Calculated properties

When a neutral selenium vacancy (site 2 of 4) in Mo4SSe4Te3 (Cm) (supercell of 24 atoms) is calculated with rVV10 (remark: doubtful), the total magnetic moment per cell is 0.123 μB and the largest on-site spin moment is 0.068 μB. We ran DFT-PBEsol on chlorine on the sulfur site (site 1 of 5) in Zn5Cd2S5Te2 (R3m) (1-in-15 replacement) (remark: doubtful) and found that its total magnetic moment per cell is 0.331 μB and its largest on-site spin moment is 0.020 μB.